Crystal  Symmetry  Functional  Density [g/cm³]  Mean nearest-neighbour (NN) spacing [Å]  Mean bond length at the Ti site for 6-fold coordination [Å]  Mean bond length at the Zr site for 6-fold coordination [Å]
tetragonal Sr2ZrTiO6 (strontium zirconium titanium oxide)  P4/mmm  GGA-PBE  5.099  2.164  1.987  2.071